## geikielite (magnesium titanate), point defect Ir_Mg, 1 in 8
DD-r2SCANH results
calculated widest gap near the Fermi level: 2.488 eV
calculated gap between filled and empty levels: 0.000 eV
net spin moment of the cell: 1 μB
largest spin moment on one atom: 0.256 μB
measured: undoped MgTiO3 (geikielite, R-3): band gap 3.7 eV

## Fe4Pt3Pd2(001) surface [C2/m], 15.3 Å film
TM results
work function: 4.85 eV

## Ca2Rh3NiGa4 [P-4m2], neutral point defect Ga_Rh (4-fold site), 30-atom cell, from the pure elements
GGA-PBEsol results
formation energy: 1.14 eV

## LaSc5Al4 [P4/mmm], point defect Sr_La, 1 in 4
HSE results
density of states within about 0.4 eV of the Fermi level: 0.480 states/eV per atom

## SrYPt2P2 [P-3m1]
HISS results
calculated band gap: 0.00 eV

## Ba2UMnO6 [Fm-3m], neutral point defect Va_Mn, 40-atom cell
r²SCAN results
net spin moment of the cell: 13 μB
largest spin moment on one atom: 3.613 μB

## AuAg4In [Cmmm]
r2SCAN+D3(BJ)+SOC results
remark: doubtful: it includes the strain energy of another functional's geometry
formation energy: -0.08 eV per atom

## Fe5Al6 [Immm]
GGA-PBEsol results
magnetic moment: 0.38 μB per atom